According to WC, Ba2AuO2F in R-3m has a calculated band gap of 2.29 eV.
At the WC+SOC level, Ti3Ga in I4/mmm (+3% biaxial strain in the (001) plane) shows a calculated band gap of 0.00 eV.
At the evGW0@r2SCAN level, BeSe in No. 194 (at p = 2 GPa) shows a calculated band gap of 1.09 eV. When BeSe (F-43m) at ambient pressure is measured, the band gap is 4.2 eV.
At the WC level, Zr₃GeO₈ in No. 121 (at p = 4.5 GPa) shows a calculated band gap of 4.01 eV.
According to OFR2, Au₅InS₄ in No. 2 (remark: doubtful: so small a gap may close between the k-points) has a calculated band gap of 0.05 eV.
According to rev-vdW-DF2, CaAsS₃ in No. 148 has a calculated band gap of 1.93 eV.
According to DFT-HSE06, MgAl₂PbO₆ in No. 146 has a calculated band gap of 3.07 eV.
According to HSE06+D3(BJ), Ge₃S₅Te in No. 156 has a calculated band gap of 0.00 eV.
According to SOGGA, Mg₂ScTiIr₂Zn₂ in No. 115 has a calculated band gap of 0.00 eV.
According to DFT-r2SCAN, SrTaB4 in P6/mmm has a calculated band gap of 0.00 eV.
At the DFT-HSE06 level, Sc₅Ag₄Zn in No. 123 shows a calculated band gap of 0.00 eV.
At the DFT-PBEsol level, Pd₆BBi₂ in No. 225 shows a calculated band gap of 0.00 eV.
At the PBEsol+D3(BJ) level, SO₂ in No. 41 (at p = 1 GPa) shows a calculated band gap of 2.64 eV.
According to r2SCAN+rVV10, BaSn2O3 in C2/c (at 2 GPa) has a calculated band gap of 1.25 eV.
According to HSEsol, Zn₃Sn₃Se₅Te in No. 12 has a calculated band gap of 0.00 eV.
At the DFT-HSE06 level, CsO₂Cl in No. 63 ((100)-plane biaxial strain: +3%) shows a calculated band gap of 4.42 eV.
At the BLYP level, TiRhCu₂ in No. 139 (+3% [100] uniaxial strain, lateral dimensions fixed) shows a calculated band gap of 0.00 eV.
At the DFT-PBEsol level, MgPt₈ in No. 139 shows a calculated band gap of 0.00 eV.
At the DFT-HSE06 level, CaPtSb₂ in No. 129 shows a calculated band gap of 0.00 eV.
At the HSE03 level, Sc₂Ta₂BC₂ in No. 1 shows a calculated band gap of 0.00 eV.
According to optB88-vdW, WGe₂ in No. 139 ((001)-plane biaxial strain: +1.2%) has a calculated band gap of 0.00 eV.
At the DFT (LDA) level, Ni3Ag3Ga2 in Pmmm (on the lattice of Ni3Cu3Ga2) shows a calculated band gap of 0.00 eV.
According to DFT-HSE06, CsBiCl₆ in No. 166 has a calculated band gap of 1.88 eV.
According to DFT-HSE06, L12 Pd₃Sn in No. 221 ((001)-plane biaxial strain: -3%, cell clamped out of plane) has a calculated band gap of 0.00 eV.
At the PBEsol+SOC level, ordered Sn₀.₂₅Ge₀.₇₅S₀.₂₅Se₀.₇₅ in No. 8 (remark: doubtful: the gap is so narrow that the bands may be crossed or inverted) shows a calculated band gap of 0.03 eV.
According to DD-RSH-CAM, Mg4BiSe2Cl in I4/mmm has a calculated band gap of 1.42 eV.
According to HSEsol, SiGe4C3 in I-42m (+3% biaxial strain in the (100) plane) has a calculated band gap of 0.85 eV.
According to DFT-PBEsol, MnHgSSe in No. 156 (remark: not the ground state) has a calculated band gap of 0.00 eV.
According to HSE12s, Sn2Re2Se5Te3 in P3m1 (at 6 GPa) has a calculated band gap of 0.00 eV.
According to HSE06+D3(BJ), anorpiment (As₂S₃) (at p = 1 GPa) has a calculated band gap of 2.51 eV. In experiments on As2S3 (amorphous) at ambient pressure, the optical gap is 2.41 eV (295 K, Tauc plot).
According to DFT-HSE06, Hf2RuPdP2 in Cm has a calculated band gap of 1.36 eV.
According to GW (G0W0@PBEsol), In2SeS in P-6m2 has a calculated band gap of 1.15 eV.